Calculations on an O atom (in HO2; bonded to H and O; donating an H bond to O) of reacted O2 (turned into HO2 (with H from the slab, on C)) on OCH3-functionalized α-cristobalite SiO2(101) (4.9 groups/nm²) (adsorbed at an areal density of 0.61/nm²) with PBEsol ΔSCF on r2SCAN+rVV10 geometries (remark: not checked against measurements; other products may be lower; less sure, as electrons probably drifted into a level that the hole pulls down) yield an oxygen 1s core-electron binding energy shift (ΔCEBE) from O bonded to 2 H in gaseous H2O of -1.74 eV.
Calculations on HCOOH* → CHOH* + O* on Ru(0001) already carrying 5.9 × 10¹⁴ CH3/cm² (1.02 nm² surface supercell) with rev-vdW-DF2 (remark: this method missed its lab check on clean surfaces' barriers; an adsorbed state may be short-lived) yield a reverse activation energy relative to the separately adsorbed products of 1.09 eV.
With r2SCAN+rVV10//rev-vdW-DF2, we obtain for Rh(CH2CHCH2)(CO)2(a) → Rh(CH2CHCH)(CO)2(a) + H(a) on the Rh(211) surface with a preadsorbed oxygen density of 7.5 atoms/nm² (1.07 nm² surface supercell) (remark: the same calculation in rev-vdW-DF2 missed its lab check on clean surfaces' barriers; the layer rearranges into a higher form than its reference, and a lower one may exist; the slab's lower magnetic state isn't used; it binds differently on the clean surface) a ΔΔE_TS (covered − clean, each vs. gas phase) of 2.11 eV.
Calculations on C at the La position in hexagonal lanthanum sesquioxide (total magnetic moment 1 μB for q = -2 and 2 μB for q = -3, metastable configuration at q = -2) with DFT-r2SCAN (remark: one charge is never the lowest (negative U); the same atoms are lower as another defect; the carrier changes its orbital on the way; the host also self-traps holes; from an extrapolated curve; such barriers missed their lab check, and real ones can be far lower) yield a classical hole capture barrier at charge -3 from the configuration coordinate diagram of 0.84 eV.
Calculations on antisite B on the N sublattice in boron nitride (BN) (F-43m) (net magnetization 1 μB (q = +1), 2 μB (q = 0)) with DFT-HSE06 (remark: the spin is unsure; such energies were too low in their lab check) yield a vertical emission energy for radiative electron capture at charge state +1 of 3.15 eV, an E_opt (vertical), electron photoionization to the conduction band from charge 0 of 5.27 eV, an Eem^vert (h⁺ capture, initial q = 0) of 0.52 eV and a Franck-Condon photoionization energy for hole release from charge +1 of 2.64 eV.
Calculations on Y at the Hf position in hafnium zirconate (HfZrO4) (Pc) (polar orthorhombic phase, Hf and Zr in alternate (001) planes, charge +1, spin 1, about C1 symmetry, nucleus: Zr with 7 O at 2.06 to 2.24 Å, 4.21 Å from the atom with the most spin) with DD-PBE0 on HSE06 geometries (remark: a lower, rearranged state exists; the defect's images may have set the spin's place) yield a CQ(⁹¹Zr) of 31.0 MHz and a Voronoi atomic spin population ρ of -0.021 electrons.
With DFT-HSE06, we obtain for an O vacancy with added 2 F near the interface of amorphous La2O3 on amorphous HfO2 (0.5 Å into the amorphous HfO2 from interface 1) (remark: one site in one model; includes a wider rearrangement of the stack; not checked against measurements) a total detachment energy of 2 F to free atoms at unchanged charge state 0 of 13.05 eV and an E_bind(2 F) referenced to free atoms, positive for binding, at EF = EC of a-La2O3 of 12.30 eV.
With r2SCAN-D4//ωB97X-D3(BJ), we obtain for the pre-reaction complex of the gas-phase protolysis RhF6 + PH3 → Rh(PH2)F5 + HF (S = 3/2) (remark: not checked against measurements) an enthalpy relative to the separated reactants at 298 K of -79.7 kJ/mol.
Calculations on the band of the torsion of CH3 bonded to N (mixed with the motion of the slab's own bonds; 3 modes per cell) at the reacting site after the step HfCp(NMe2)3 → Hf(C5H5)(NMe2)2* + NMe2* on bare Si(100), with buckled dimers (p(2×2)) (1.2 nm² cell) with DFT-PBEsol (remark: not checked against measurements; the product may have lower forms; less sure, as it couples to atoms that were held) yield an infrared band strength per cell for out-of-plane polarisation of 0.8 km/mol.
With HSE06-D3(BJ)//r2SCAN+rVV10, we obtain for the reaction O-H* + O-ZrCl3* → (O)2ZrCl2* + HCl (later ligand exchange; following O-H* + ZrCl4 → O-ZrCl3* + HCl; the grafted Zr is bonded to one O and two OH of the surface) on hydroxylated α-Al2O3(0001), with 15.3 bridging OH per nm² (1.37 nm² cell) (remark: not checked against measurements) a reaction energy to infinitely separated products (best site among those sampled) of 1.55 eV.
With HSE06 ΔSCF on r2SCAN+rVV10 geometries, we obtain for an N atom (in NH4, which has no bond to the surface; bonded to 4 H; donating 3 H bonds to S) of reacted NH3 (turned into NH4 (with H from the slab, with no bond to the surface)) on zinc-blende ZnS(110) at 1 ML H2S (one per top Zn), a third of it split into SH and H (adsorbed at an areal density of 0.82/nm²) (remark: not checked against measurements; the surface is metastable, as it has a lower form; other products may be lower) a nitrogen 1s core-electron binding energy shift (ΔCEBE) from N bonded to 3 H in gaseous NH3 of 1.69 eV.
Calculations on the breaking by HF2⁻ in the presence of NH4⁺, in water, of the Si-Si bond of a corner SiH-Si on a ten-atom silicon cage capped with H (a (111)-face cluster model of silicon) (3 additional explicit water molecules, 1 M preassociated etchant, associative pathway) with ωB97M-V/C-PCM//B3LYP-D4 (remark: this method missed its lab check; the change with temperature is unreliable; rough, as its top isn't a saddle) yield a log10 of the Eyring rate constant per bond (s⁻¹) at 80 °C and 1 M preassociated etchant of -7.3.